Na2ZnTiO4 (C2), spin-restricted; r2SCAN+U; density 4.35 g/cm³
ordered In1.2Ga0.8Te5 (I-4); r2SCAN+rVV10; density 5.95 g/cm³; energy above competing phases 5 meV/atom; cohesive energy 2.88 eV/atom
CdTeO3 (Pbca); r2SCAN+rVV10; density 5.90 g/cm³; energy above competing phases 34 meV/atom; cohesive energy 3.73 eV/atom [experiment: CdTeO3 (cubic): density = 5.99 g/cm³]
NiPtRh2O6 (R3); r2SCAN+U; density 8.75 g/cm³; energy above competing phases 54 meV/atom
Cd2Si2AsP3 (C2); r²SCAN; density 4.26 g/cm³; energy above competing phases 3 meV/atom; cohesive energy 3.33 eV/atom
YZrONS (P3m1); r²SCAN; density 5.22 g/cm³; cohesive energy 6.76 eV/atom
YTiO3 (P2_1); r2SCAN+U; density 4.73 g/cm³; energy above competing phases 72 meV/atom
MgInAlS4 (Imma); r²SCAN; density 3.43 g/cm³; energy above competing phases 34 meV/atom; cohesive energy 3.98 eV/atom